Crystal  Symmetry  System  observed  Theory  Result
ScGeTe4  Cmc21  -  -  r2SCAN+rVV10  density of states within about 0.4 eV of the Fermi energy 0.391 states/eV per atom
C6H5FN2  P-1, triclinic  P = 4 GPa  -  r2SCAN+D3(BJ)  cell volume per atom 8.3 Å^3/atom
yttrium borate (YBO3)  R-3c, rhombohedral  -  -  HSEsol  E_onset (α = 10 μm⁻¹) 7.910 eV; reflectance (589 nm) 7.290 %; 589 nm refractive index 1.740; extinction coefficient at 589 nm 0.000; 193 nm refractive index 1.981; extinction coefficient at 193 nm 0.000
Cu2CdGeSe2Te2  Fmm2  -  -  DFT-PBEsol  formation energy from the elements -0.21 eV atom⁻¹
La4IrO7  C2/m  -  -  DFT (r2SCAN)  length of lattice vector a 13.58 angstrom; length of lattice vector b 3.948 angstrom; cell length c 9.487 angstrom; mass per unit volume 7.667 g/cm³; average nearest-neighbor distance 2.225 angstrom; conventional unit cell angle β 132.9 degrees
thallium arsenic selenide (Tl3AsSe3)  R3m, rhombohedral  +0.75% uniaxial strain parallel to [1-100]  unstrained Tl3AsSe3 (R3m): band gap = 1.3 eV  GW (G₀W₀@PBEsol)  computed lowest direct band-gap energy E_dir 0.705 eV
Ba3SrNi2As2O12  P-4m2, tetragonal  -  -  r2SCAN+rVV10  computed bandgap energy 0.00 eV
Cd5HgS4Se2  P3m1, trigonal  -  -  SevenNet-0 (machine-learned potential)  lowest zone-center optical phonon frequency (negative if imaginary) 19.57 cm⁻¹